Formula & Space group & Functional & Result & measured \\
\hline
rocksalt lanthanum monosulphide & - & WC & density of states within about 0.2 eV of the Fermi level 0.558 states/eV per atom; mean Fermi velocity 7.062 10⁵ m/s & - \\
zincblende indium monoantimonide & F$\bar{4}$3m, cubic & DFT-PBEsol & longitudinal speed of sound in a polycrystal 3.517 km/s; transverse speed of sound in a polycrystal 1.902 km/s; elastic Debye temperature 193.9 K & longitudinal speed of sound 3.59 km/s (293 K), transverse speed of sound 1.91 km/s (293 K), Debye temperature 202 K \\